Simulation summary

formula & symmetry & system & theory & remark & result \\
\hline
AsNbP & - & film, in (100) orientation,, about 8 Å thick (on the ordered crystal's own axes), with Sb for the outermost As & optB86b-vdW & - & average DOS within approximately ±0.2 eV of the Fermi level 0.472 states/eV per atom \\
monoclinic HfSe$_{4}$Sn & P2/m & - & LDA & - & average DOS within approximately ±0.2 eV of the Fermi level 0.284 states/eV per atom \\
(100) tetragonal CoHfNiSi$_{2}$ surface & I$\bar{4}$m2 & 5.6 Å film & r²SCAN & - & average DOS within approximately ±0.2 eV of the Fermi level 0.622 states/eV per atom; spin polarization near E$_{F}$ 23.62 %; largest atomic spin magnetic moment 1.264 μ_B \\
rhombohedral Ge$_{2}$MnTe$_{4}$ & R3m & - & rev-vdW-DF2 & - & average DOS within approximately ±0.2 eV of the Fermi level 0.440 states/eV per atom; spin polarization near E$_{F}$ 25.92 %; largest atomic spin magnetic moment 3.348 μ_B \\
(100) monoclinic GeNi$_{2}$Si surface & P2$_{1}$ & 9.3 Å film & PW91 & - & average DOS within approximately ±0.2 eV of the Fermi level 0.418 states/eV per atom \\
(100) orthorhombic TaW surface & Cmmm & 4.8 Å film & r²SCAN & doubtful & average DOS within approximately ±0.2 eV of the Fermi level 1.075 states/eV per atom \\
TiNbSi4 & P21/m & (010) surface, 3.6 Å film & GGA-PBEsol & - & average DOS within approximately ±0.2 eV of the Fermi level 0.627 states/eV per atom \\
As$_{2}$CaPd$_{2}$ & - & film, in (100) orientation,, about 9 Å thick (on the ordered crystal's own axes), with Sb for the outermost As & GGA-PBEsol & - & average DOS within approximately ±0.2 eV of the Fermi level 0.509 states/eV per atom \\
delta′-NTi$_{2}$ & - & - & GGA-PBEsol & - & average DOS within approximately ±0.2 eV of the Fermi level 0.415 states/eV per atom \\
orthorhombic Al$_{2}$Mo & Cmmm & - & GGA-PBE & - & average DOS within approximately ±0.2 eV of the Fermi level 0.726 states/eV per atom \\
(110) L10 GaTi surface & - & 9.8 Å film & GGA-PBE & - & average DOS within approximately ±0.2 eV of the Fermi level 0.816 states/eV per atom \\
(10$\bar{1}$0) trigonal TaW$_{2}$ surface & P$\bar{3}$m1 & 11.8 Å film & GGA-PBE & - & average DOS within approximately ±0.2 eV of the Fermi level 0.682 states/eV per atom \\
(110) orthorhombic Fe$_{2}$PdPt surface & Pmmm & 4.3 Å film & vdW-DF & - & average DOS within approximately ±0.2 eV of the Fermi level 0.827 states/eV per atom; spin polarization near E$_{F}$ -68.07 %; largest atomic spin magnetic moment 3.063 μ_B \\
rock-salt TiC & Fm-3m & (110) surface, 15.3 Å film & GGA-PBEsol & - & average DOS within approximately ±0.2 eV of the Fermi level 0.335 states/eV per atom \\
(0001) rhombohedral Mo$_{3}$W surface & R$\bar{3}$m & 4.5 Å film & rSCAN & doubtful & average DOS within approximately ±0.2 eV of the Fermi level 0.624 states/eV per atom \\
tetragonal AsFeLi & P4/nmm & - & GGA-PBEsol & - & average DOS within approximately ±0.2 eV of the Fermi level 0.603 states/eV per atom; spin polarization near E$_{F}$ -43.67 %; largest atomic spin magnetic moment 0.360 μ_B \\
trigonal AlCInO & P3m1 & - & GGA-PBEsol & - & average DOS within approximately ±0.2 eV of the Fermi level 0.142 states/eV per atom \\
(11$\bar{2}$0) rhombohedral NiPd surface & R$\bar{3}$m & 8.0 Å film & GGA-PBEsol & - & average DOS within approximately ±0.2 eV of the Fermi level 1.651 states/eV per atom; spin polarization near E$_{F}$ -80.48 %; largest atomic spin magnetic moment 0.959 μ_B \\
(11$\bar{2}$0) rhombohedral PbTl surface & R$\bar{3}$m & 10.3 Å film & AM05 & - & average DOS within approximately ±0.2 eV of the Fermi level 0.407 states/eV per atom \\
CoCuGe2 & Pmn21 & - & vdW-DF2 & - & average DOS within approximately ±0.2 eV of the Fermi level 0.400 states/eV per atom \\
orthorhombic Ge$_{4}$TiV & F222 & - & GGA-PBEsol & - & average DOS within approximately ±0.2 eV of the Fermi level 0.444 states/eV per atom \\
NbW & Cmme & (010) surface, 6.8 Å film & GGA-PBEsol & - & average DOS within approximately ±0.2 eV of the Fermi level 1.002 states/eV per atom \\
(111) Al surface & - & 11.6 Å film & LDA & - & average DOS within approximately ±0.2 eV of the Fermi level 0.422 states/eV per atom \\
WNbSi4 & I41/amd & (001) surface, 16.0 Å film & PW91 & - & average DOS within approximately ±0.2 eV of the Fermi level 0.367 states/eV per atom \\